Calculated properties

Task: estimate the r2SCAN molecular dynamics result for the recoil ejection of TiH from the surface of pristine TiN(100) after an uptake of 2.8 H atoms nm⁻² (kick along the outward normal to the group TiH as a whole, which has 5 Ti-N bonds to the surface and whose Ti lies 1.74 Å below the highest atom, 0.71 nm² cell at 0 K, one trajectory after a recoil of 8.873 eV).
Answer: outward z-displacement of TiH at time 8.8 fs 0.510 Å, outward z-displacement of TiH at time 19.3 fs 1.06 Å, outward z-displacement of TiH at time 29.8 fs 1.52 Å, outward z-displacement of TiH at time 44.8 fs 2.02 Å, outward z-displacement of TiH at time 64.3 fs 2.50 Å and outward z-displacement of TiH at time 91.3 fs 3.02 Å